DFT results

Cu3KAs2 (R-3m, rhombohedral) by HSE06+D3 → magnetic moment 0.00 μB/atom
Hg5Te2Br12 (P1, triclinic) by r2SCAN+rVV10 → density 5.86 g/cm³, energy above competing phases 30 meV/atom